First-principles data

With DFT (r2SCAN), we obtain for orthorhombic Co2SnP (Pmmn) a resistivity–mean free path product along the worst axis of 24.4 ×10⁻¹⁶ Ω m².
Calculations on monoclinic RhPdCu3 (Cm) with DFT (r2SCAN) yield a N(E_F) of 0.64 per eV per atom.
Calculations on orthorhombic HfNb2Sb (Cmcm) with DFT (r2SCAN) yield an absorption cross section per unit volume of a small sphere in water from 400 to 700 nm of 12 μm²/μm³ and an absorption cross section per unit volume of a small sphere in water from 700 to 1350 nm of 4.7 μm²/μm³.
Calculations on orthorhombic Sr3PtP2 (Pnma) with r²SCAN+rVV10 yield an average volume per atom of 26.0 Å³ per atom.
With DFT (r2SCAN), we obtain for tetragonal CaRhAs2 (I4/mmm) a calcium 3d density of states at the Fermi energy per eV per calcium atom of 0.24, a rhodium 4d density of states at the Fermi energy per eV per rhodium atom of 0.68, an arsenic 4s density of states at the Fermi energy per eV per arsenic atom of 0.019 and an arsenic 4p density of states at the Fermi energy per eV per arsenic atom of 0.37.
Calculations on rhombohedral KLiHg2Cl6 (R-3) with r²SCAN+rVV10 shifted to the HSE06 gap yield a n(E ⊥ c) at 589 nm of 1.85 and a c-axis refractive index at 589 nm of 1.79.
Calculations on TaNb14W (Cmmm) with DFT (r2SCAN) yield a D(E_F) with spin-orbit interaction of 1.28 per eV per atom and a cohesive energy with SOC of 6.50 eV per atom.
With r²SCAN+rVV10, we obtain for CuIn5Se8 (C2) a band-gap shift per unit pressure of 22.6 meV/GPa, a theoretical volume deformation potential of the band gap a_V of -0.81 eV, a theoretical dE_g^dir/d ln V of -0.81 eV and a bulk modulus of 35.8 GPa.